[r2SCAN] MnPt8Al2 [C2/m]: volume = 14.9 Å³/atom
[r²SCAN+rVV10] C₃H₈N₂S₂ [P2₁/c]: mean electron effective mass = 1.60 m_e
[r2SCAN] Ca4PtCu3 [Pmm2]: states at the Fermi level per eV per atom of its element (Ca 3d) = 0.32, states at the Fermi level per eV per atom of its element (Pt 5d) = 0.11, states at the Fermi level per eV per atom of its element (Cu 3d) = 0.050
[r²SCAN+rVV10] Mo2 Se1 Te3 [Pm]: states at the Fermi level per eV per atom of its element (Mo 4d) = 0.30, states at the Fermi level per eV per atom of its element (Te 5s) = 0.002, states at the Fermi level per eV per atom of its element (Te 5p) = 0.18, states at the Fermi level per eV per atom of its element (Se 4p) = 0.070